Calculated properties

Task: estimate the PBEsol ΔSCF on HSE06 geometries result for an O atom (bonded to 1 H at 1.01 Å, 1 Al at 1.88 Å and 2 Hf at 2.33 to 2.47 Å; bonded to the added H; 1.1 Å into the amorphous HfO2 from the interface) at interstitial H (charge +1; 0.7 Å into the amorphous HfO2 from the interface) in a stack of amorphous HfO2 on amorphous Al2O3 (remark: atoms' shifts narrowly missed their lab check; one small model of the interface; includes a wider rearrangement of the stack).
Answer: core-level O 1s binding-energy shift (relative to the mean line inside the amorphous HfO2 without the defect) 1.85 eV, initial-state part of the O 1s shift (relative to the mean line inside the amorphous HfO2 without the defect) 1.06 eV and final-state (screening) part of the O 1s shift (relative to the mean line inside the amorphous HfO2 without the defect) 0.79 eV